Computed values

Crystal & Case & Functional & Remark & Result \\
\hline
the reaction SiHCl2* → SiCl2* + H* on Mo(321) & - & rev-vdW-DF2 & this method missed its lab check; a reactant or product has no intact minimum; further bonds break past the saddle & activation barrier relative to the adsorbed reactant 0.11 eV \\
the Si adatom on Ni/Si-terminated fluorite NiSi2(331) & ideal cut, lowest-energy termination & PBEsol + transition-state theory with r²SCAN vibrations & the same calculation in r2SCAN missed its lab check on pure metals' adatoms; which defect holds an off-stoichiometry is unsure; this ideal face wouldn't be stable in equilibrium & decimal logarithm of the thickness-weighted surface mass diffusivity δD in cm³/s at 100 °C, [$\bar{1}$10] direction, in the stoichiometric crystal -22.3; decimal logarithm of the thickness-weighted surface mass diffusivity δD in cm³/s at 300 °C, [$\bar{1}$10] direction, in the stoichiometric crystal -18.0; decimal logarithm of the thickness-weighted surface mass diffusivity δD in cm³/s at 400 °C, [$\bar{1}$10] direction, in the stoichiometric crystal -16.8 \\
amorphous SiO$_{2}$ surface bearing 4.1 OH groups per nm² & reaction O-H* + Si2H6 → O-SiH2(SiH3)* + H2, 1.45 nm² cell & optB88-vdW//r²SCAN+rVV10 & r2SCAN+rVV10 missed its lab check on barriers; one patch of a glass that a learned potential made; the slab has a lower form & barrier height measured from the adsorbed state 1.60 eV; saddle-point energy relative to the isolated reactants 0.90 eV \\
bare (111)-oriented iridium surface & C atom (in C9H15Pt; bonded to H, 2 C and Pt; one of 2 alike) of the adsorbed product of the step Pt(MeCp)Me3 → C9H15Pt* + H* (Pt(MeCp)Me3 dissociates at a C-H bond of the ring's methyl), coverage 0.98 per nm² & RPBE ΔSCF on r²SCAN+rVV10 geometries & not checked against measurements; the product may have lower forms & core-level C 1s binding-energy shift (relative to C bonded to H, 2 C and Pt in gaseous Pt(MeCp)Me3, 1.43, 1.43 and 2.33 Å from its heavy neighbours, after adding the adsorbate-free surface's work function) 0.12 eV \\